dissociative electron attachment to gas-phase IrCl(OH) yielding Ir(OH)⁻ + Cl by PBE0-D3(BJ)//ωB97X-D3(BJ) (remark: not checked against measurements; a ground state's spin is unsure) → thermodynamic threshold (T = 0 K) 2.84 eV